Simulation summary

## Se (C2/c), -0.5% (001) biaxial strain
rev-vdW-DF2 results
electron effective mass m*: 0.61 mₑ